Calculations on Ca2TeSeS2 [Pm] (on the lattice of Ba2TeSeS2) with rev-vdW-DF2 yield a mean NN distance of 2.512 Å and a mean bond length between the Ca site and its 9 nearest neighbours of 3.276 Å.